With PBE0-D3(BJ)//ωB97X-D3(BJ), we obtain for gaseous S2F2 (name: disulfur difluoride) a vertical ionization energy of 10.84 eV and an adiabatic ionisation potential (AIP) of 10.19 eV.

Calculations on gaseous Si(NMe2)(OEt) (name: (dimethylamido)(ethoxo)silicon) with B2GP-PLYP-D3(BJ)//ωB97X-D3(BJ) (remark: not checked against measurements) yield a vertical ionization energy of 8.42 eV and an adiabatic ionisation potential (AIP) of 7.83 eV.

With ωB97M-V//ωB97X-D3(BJ), we obtain for gaseous SeI4 (name: selenium tetraiodide) (remark: not checked against measurements) a vertical ionization energy of 8.14 eV, an adiabatic ionization potential with rearrangement of the cation of 7.43 eV and an adiabatic electron affinity (rearranged anion) of 4.00 eV.

With PBE0-D3(BJ)//ωB97X-D3(BJ), we obtain for gaseous HfCp2F (name: bis(cyclopentadienyl)fluorohafnium) (remark: not checked against measurements) a vertical ionization energy of 5.87 eV, an adiabatic ionisation potential (AIP) of 5.82 eV, an adiabatic electron affinity EA_ad of 0.15 eV and an anion vertical detachment energy of 0.23 eV.